{"formula": "a Si dangling bond (backed by two C and one N) near the interface of nitrided SiO2 on 4H-SiC(11-20)", "case": "0.6 Å into the 4H-SiC from interface 2, total charge 0, reaction: Si• + H2O → Si-OH + H", "xc": "LC-ωPBE", "remark": "one path at one site in one model; the bonds that change differ from those named; an end point may not be fully relaxed; the path dips below its start; the reactants have a lower arrangement; not checked against measurements", "energy of the initial state relative to the neutral dangling bond alone and H2O in the gas [eV]": 0.09}